{"formula": "zinc-blende AlAs", "sg": "F-43m", "case": "Ti on Al's site", "xc": "HSE", "remark": "this method missed its lab check", "q_max (stable charge states) [e]": 1, "lowest value of q among the stable charge states [e]": -1}
{"formula": "the gas-phase dissociative electron attachment e⁻ + S3 → S2⁻ + S", "case": "parent molecule: trisulfur", "xc": "PBE0-D3(BJ)//ωB97X-D3(BJ)", "remark": "not checked against measurements", "thermochemical threshold E_th(0 K) [eV]": 0.98}
{"formula": "cubic N1 Ti1", "sg": "Fm3̄m, #225", "case": "self-supporting film (orientation (111), thickness 1.1 nm), 9-atomic-layer slab, Ti termination on both surfaces, 300 K, current ∥ [12̄1]", "xc": "PBEsol on rescaled r2SCAN geometries", "remark": "not checked against measurements", "ballistic conductance per unit width [G₀/nm]": 10.1, "Sharvin conductance per unit area [×10¹⁵ S/m²]": 0.719, "bulk-normalized ballistic conductance per area": 0.555, "bulk-normalized conductivity (CRTA, same τ as bulk)": 0.208, "G↑/(G↑ + G↓) in the ballistic limit (↑ = majority spin) [%]": 46}
{"formula": "a free-standing (111) film of 3 cation layers cut from monoclinic (P21/c) HfO2", "case": "with 4 H2O taken up on each face per 49 Å² cell", "xc": "r2SCAN+rVV10", "remark": "this method missed its lab check", "specific surface energy (mean of both faces, relative to the crystal and free H2O at 0 K) [J m⁻²]": -0.16, "mean H₂O uptake energy per molecule, relative to the adsorbate-free film (negative if downhill) [eV]": -1.417}
{"formula": "N on O's site with added H near the interface of amorphous HfO2 on amorphous In3GaZn2O8", "case": "6.4 Å into the amorphous In3GaZn2O8 from interface 1", "xc": "r²SCAN", "remark": "one site in one model; shallow levels aren't counted; the passivant doesn't stay bonded at the defect; includes a wider rearrangement of the stack", "equilibrium charge state for E_F = E_VBM of a-In₃GaZn₂O₈ [e]": 4, "charge state of lowest formation energy at the conduction band minimum of amorphous In₃GaZn₂O₈ [e]": 0.00}
{"formula": "amorphous indium-gallium oxide (2:1 In:Ga)", "case": "Ga atom (bonded to 5 O at 1.86 to 2.03 Å), quenched structure 2, no defects", "xc": "r²SCAN", "remark": "such values missed their lab check; a learned potential made the glass", "⁷¹Ga C_Q [MHz]": 19.2, "electric field gradient asymmetry parameter": 0.65}
{"formula": "S-for-Si substitution at the (101) twin boundary of MnP-structure NiSi", "case": "0.99 solute atoms/nm²", "xc": "GGA-PBEsol", "remark": "not checked against measurements; a lower structure may exist", "segregation energy relative to the equivalent site in bulk NiSi (negative if bound), most stable site [eV]": -0.30}
{"formula": "wurtzite GaN with 16.7% In on the cation sublattice", "case": "(0001)-oriented film at +3% biaxial strain, single Ga₄₀In₈N₄₈ special quasirandom structure", "xc": "DFT-LDA", "remark": "not checked against measurements", "k_t² [%]": 4.8}
{"formula": "amorphous InGaZnO₄ with a surface OH density of 6.9 nm⁻²", "case": "surface O atom (bonded to H and Ga, and to Al of the adsorbate; donating an H bond to O; 0.2 Å below the adsorbate-free surface's top heavy atom) beside intact adsorbed AlEt3, areal coverage of 0.86 per square nanometer", "xc": "HSE06 ΔSCF on r2SCAN+rVV10 geometries", "remark": "its lab check passed, but had no case like this; one small patch, and a learned potential made the glass; the surface is metastable, as it has a lower form; at best metastable, as a reacted form is lower", "O 1s XPS binding energy referred to the vacuum level of the surface before adsorption and calibrated to a single measured peak [eV]": 537.06, "O 1s CLS relative to the substrate component [eV]": 2.52}
{"formula": "Mo_2 cluster on α-cristobalite SiO₂(101) with 4.9 Si-CH₃ groups per nm²", "case": "lowest-energy structure found, unreacted with the surface", "xc": "HSE06+D3(BJ)//r2SCAN+rVV10", "remark": "the same calculation in r2SCAN+rVV10 missed its lab check; rests on an intact structure that is metastable against reacting with the surface", "per-atom dissociation energy of the supported cluster into isolated adatoms [eV]": 1.16, "adatom detachment energy (one atom, final state an isolated adatom) [eV]": 2.31, "cluster binding energy per atom with respect to atoms in vacuum (> 0 if bound) [eV]": 1.53}
{"formula": "complexation equilibrium [SnCl₅(H₂O)]⁻(aq) + Cl⁻(aq) ⇌ [SnCl₆]²⁻(aq) + H₂O", "xc": "PBE0-D3(BJ)/SMD//B3LYP-D4 with 12 explicit outer waters", "remark": "the same calculation in ωB97M-V/SMD missed its lab check; the method's mean absolute error on like measurements is 2.2 log units", "log₁₀ K_bind (25 °C)": -2.9}
{"formula": "amorphous In-Ga-Zn oxide (In:Ga:Zn = 1:1:2)", "case": "Zn atom (neighbours O at 1.93, 2.00 and 2.03 Å; H at 1.66 Å; nearest metal Zn at 2.57 Å; 1.66 Å from the defect) at interstitial H (charge -1; as H on metal; nearest metals Zn at 1.7 Å, Zn at 1.8 Å, Ga at 2.2 Å, Zn at 2.9 Å and Zn at 3.1 Å)", "xc": "r²SCAN", "remark": "such values missed their lab check; a learned potential made the glass; usually not the lowest form at this charge; includes a lasting rearrangement of the glass", "C_Q (e²qQ/h) of ⁶⁷Zn [MHz]": -18.0, "electric field gradient asymmetry parameter": 0.56}
{"formula": "reaction N₂H₄* + O* → NH₂NH* + OH* on Ru(0001) precovered with 9.8 O per nm²", "case": "lateral cell area: 1.02 nm²", "xc": "harmonic transition-state theory on rev-vdW-DF2", "remark": "this method missed its lab check on clean surfaces' barriers; the layer rearranges into a higher form than its reference, and a lower one may exist", "base-10 logarithm of the per-site forward rate constant in s⁻¹ at 200 °C and unit coverages": 5.8, "base-10 logarithm of the per-site forward rate constant in s⁻¹ at 300 °C and unit coverages": 6.9, "base-10 logarithm of the per-site forward rate constant in s⁻¹ at 400 °C and unit coverages": 7.8, "log10 of the site-normalized backward rate constant in s⁻¹ at unit coverages, 300 °C": 4.9}
{"formula": "gas-phase dissociative attachment (e + Ir(CO)(N₂) → CO + Ir(N₂)⁻)", "xc": "PBE0-D3(BJ)//ωB97X-D3(BJ)", "remark": "not checked against measurements; a ground state's spin is unsure", "thermochemical threshold E_th(0 K) [eV]": 1.83}
{"formula": "the gas-phase dissociation SiHFClI → SiHFCl + I", "xc": "r2SCAN-D4//ωB97X-D3(BJ)", "remark": "not checked against measurements", "bond dissociation energy (BDE) at 0 K [eV]": 3.16}
{"formula": "the aqueous equilibrium [VO2(H2O)4]⁺ + Cl⁻ + H⁺ ⇌ [VOCl(OH)(H2O)3]⁺ + H2O", "xc": "PBE0-D3(BJ)/SMD//B3LYP-D4 with 12 explicit outer waters", "remark": "not checked against measurements, and ωB97M-V/SMD's mean absolute error on binding constants is 1.8 log units", "log K at 25 °C": -5.3}
{"formula": "isolated Na⁰–Ba⁰ atom pair", "case": "lowest electronic state identified", "xc": "scalar-relativistic r2SCAN", "excitation energy from the lowest to the next electron configuration found at 1.1 Å [eV]": 0.24, "excitation energy from the lowest to the next electron configuration found at 1.2 Å [eV]": 0.38, "excitation energy from the lowest to the next electron configuration found at 1.3 Å [eV]": 0.32, "excitation energy from the lowest to the next electron configuration found at 1.4 Å [eV]": 0.18, "excitation energy from the lowest to the next electron configuration found at 1.6 Å [eV]": 0.17, "excitation energy from the lowest to the next electron configuration found at 1.8 Å [eV]": 0.27}
{"formula": "bare anatase TiO2(101)", "case": "ordered monolayer of the thiol C12H10S (R-SH → RS* + H*, R = biphenyl-4-yl, H* on a surface anion), 5.17 molecules per nm², 2 per cell", "xc": "rev-vdW-DF2", "number of adsorbate–surface bonds averaged over the molecules [per molecule]": 1, "average length of the bonds between the molecule's sulfur and surface titanium [Å]": 2.45}
{"formula": "polar Pca2₁ phase of HfO₂ with 6.25 cat.% Si", "case": "(111) film, +1% biaxial strain, Hf₃₀Si₂O₆₄ SQS cell, single domain, axis 1 = long axis, axis 3 ∥ P (fluorite reference)", "xc": "r²SCAN", "remark": "not checked against measurements", "stress-form piezoelectric constant (e33) [C/m²]": -2.69, "stress-form piezoelectric constant (e31) [C/m²]": -4.01, "stress-form piezoelectric constant (e32) [C/m²]": -2.05, "stress-form piezoelectric constant (e15) [C/m²]": -0.89, "stress-form piezoelectric constant (e24) [C/m²]": 0.59}
{"formula": "gaseous CrO2Br⁺", "case": "singlet, cation of: bromodioxochromium", "xc": "B2GP-PLYP-D3(BJ)//ωB97X-D3(BJ)", "remark": "a ground state's spin is unsure", "E(triplet) − E(singlet) [eV]": 3.23}
{"formula": "a free-standing (010) film of 6 cation layers cut from monoclinic (P21/c) Hf0.5Zr0.5O2", "case": "Hf and Zr in alternate planes, with 2 HCl taken up on each face per 27 Å² cell", "xc": "r2SCAN+rVV10", "remark": "the same calculation in HSE06 missed its lab check; sensitive to the arrangement of H; the k-mesh can miss a band edge", "ionisation energy from the bulk band edge (mean of both faces) [eV]": 8.48}
{"formula": "gas-phase ion-pair formation e⁻ + ZnCl(hfac) → ZnCl⁺ + hfac⁻ + e⁻", "case": "hfac: hexafluoroacetylacetonato", "xc": "ωB97M-V//ωB97X-D3(BJ)", "remark": "not checked against measurements", "thermochemical threshold E_th(0 K) [eV]": 9.12}
{"formula": "Hf grown pseudomorphically on Mg(0001)", "xc": "GGA-PBEsol", "remark": "the same calculation in r2SCAN+rVV10 missed its lab check on wetting", "per-atom energy of deposited monolayer 1 relative to the unstrained bulk metal (negative if the film wets the substrate) [eV]": 1.02, "ΔE_f (ML 2) per atom vs. unstrained bulk metal [eV]": -0.30, "ΔE_f (ML 3) per atom vs. unstrained bulk metal [eV]": 0.08, "areal energy cost of depositing the first monolayer from the bulk metal (negative if favorable) [J m⁻²]": 1.87, "cohesive energy per atom of the first monolayer on the substrate, including film–substrate bonding, vs. free atoms (positive = bound) [eV]": 6.04, "E_buried − E_overlayer per film atom, for the first monolayer under the top substrate layer [eV]": -0.54}
{"formula": "the reactant complex of the gas-phase oxidative addition Ru(C2H5)Cp(CO) + Si2H6 → Ru(C2H5)(SiH3)2Cp(CO)", "case": "singlet", "xc": "PBE0-D3(BJ)//ωB97X-D3(BJ)", "remark": "not checked against measurements", "ΔH(298 K) relative to separated reactants [kJ/mol]": -103.6}
{"formula": "a 4-atom Rh cluster on bare WC(0001), ending in W", "case": "unreacted with the surface", "xc": "r2SCAN+rVV10", "remark": "this method missed its lab check; a larger cell may hold a lower, longer shape", "energy of the heaped or upright form less the flat-lying form [eV]": 3.11}
{"formula": "amorphous indium-gallium oxide (1:5 In:Ga)", "case": "Ga atom (bonded to 4 O; 2.29 Å from the defect) at interstitial H (charge +1; as a hydroxyl; nearest metals Ga at 2.3 Å, Ga at 2.4 Å, Ga at 2.5 Å, Ga at 2.8 Å and Ga at 3.4 Å)", "xc": "r²SCAN", "remark": "such values missed their lab check; a learned potential made the glass; includes a lasting rearrangement of the glass", "⁷¹Ga C_Q [MHz]": 13.8, "electric field gradient asymmetry parameter": 0.77}
{"formula": "otherwise H-covered Si(111)", "case": "band of the bend of SiH bonded to two Cl and Si (2 modes per cell) at the reacting site after the step SiH2Cl2(g) → SiHCl2* + H* (at two neighbouring top atoms (bare Si and bare Si)), 1.2 nm² cell", "xc": "rev-vdW-DF2", "remark": "not checked against measurements; the product may have lower forms", "integrated IR absorption intensity per cell, polarised along the surface normal [km/mol]": 56}
{"formula": "fourth transition state in the aqueous cleavage of the Ge-O bond of GeF3-OGe(OH)3 (a cluster model of GeO2) by F⁻", "case": "3 further explicit waters, etchant at 1 mol/L, associative path; at this point: Ge-O breaks", "xc": "B3LYP-D4/C-PCM", "internuclear distance of the scissile Ge–O bond to the leaving group [Å]": 3.149, "imag. freq. (abs. value) [cm-1]": 66}
{"formula": "the aqueous equilibrium [Fe(NO3)(H2O)5]²⁺ + NO3⁻ ⇌ [Fe(NO3)2(H2O)4]⁺ + H2O", "case": "ligand, in any protonation state: nitrate", "xc": "r2SCAN-D4/SMD//B3LYP-D4 with 12 explicit outer waters", "remark": "the same calculation in ωB97M-V/SMD missed its lab check; the method's mean absolute error on like measurements is 1.9 log units", "log₁₀ K_bind (25 °C)": -3.1}
{"formula": "surface reaction Mo(NH₂)Cl(ads) → Mo(NH₂)(ads) + Cl(ads) on the Mo/N-terminated (001) plane of β-Mo₂N", "xc": "optB88-vdW//rev-vdW-DF2", "remark": "the same calculation in rev-vdW-DF2 missed its lab check; the program warned about an electronic state", "activation energy from the adsorbed reactant [eV]": 0.77}
{"formula": "rocksalt SrO/BaO (001) superlattice", "case": "repeated bilayers of 3 and 1 cation planes, free of stress, P4/mmm symmetry, pseudocubic axes chosen so that a ≤ b", "xc": "DFT-LDA", "remark": "the same calculation in r2SCAN+rVV10 missed its lab check", "soft-mode frequency ω_s in the a direction [cm-1]": 157, "wavenumber of the soft transverse optical phonon polarised along b [cm-1]": 157, "c-axis soft-mode frequency [cm-1]": 27, "a-axis soft-mode contribution normalized to the a-axis ionic dielectric constant": 0.81, "fraction of the b-axis ionic permittivity due to the soft mode": 0.81, "relative contribution of the soft mode to the lattice dielectric constant along c": 0.99}
{"formula": "α-Al₂O₃", "case": "(N_O + N_O) complex, charge-state-specific ground-state geometry", "xc": "DD-r2SCAN", "remark": "not checked against measurements", "ΔV_rel (q = +2, E_F = E_V) [Å3]": 8.0, "ΔV_rel (q = +2, E_F = E_C) [Å3]": 24.1}